compound; symmetry; system; theory; remark; result
Nb-Ru-Ti compound Nb2RuTi3; P6_3/mmc; -; HSE06; -; V/N 16.6 Å^3/atom
Sn3Si6C; Imm2; -; PBEsol; doubtful: the k-mesh, or the interpolation on it, may be too coarse; near-Fermi-level density of states (DOS, window half-width ≈ 0.2 eV) 0.134 states/eV per atom
La2TaNbO8; C2; +1.6% biaxial strain in the (100) plane, other dimensions held; r2SCAN; -; calculated direct band gap 4.473 eV
barium indium tin arsenide (Ba2InSnAs); P2_1/m; -; PBEsol+D3(BJ); doubtful: it includes the strain energy of another functional's geometry; formation energy per atom -0.87 eV/atom
GaTaO4 (gallium tantalate); Cmmm; -; RPA@r2SCAN; -; formation energy per atom -2.63 eV/atom
C10H10O4Te2; P-1; under an applied pressure of 0.5 GPa; G0W0+BSE; -; "lowest direct exciton binding energy 1.037 eV; lowest bright exciton energy 3.804 eV; n at 589 nm including e–h interaction 1.933"
C20Br14N4; P-1; under an applied pressure of 3 GPa; PET-MAD-S 1.6+D3(BJ) (machine-learned potential); -; V/N 16.5 Å^3/atom
mercury strontium arsenide (Hg4SrAs2); R-3m; uniaxial [11-20] strain of -2.4%; r2SCAN; -; calculated energy band gap 0.00 eV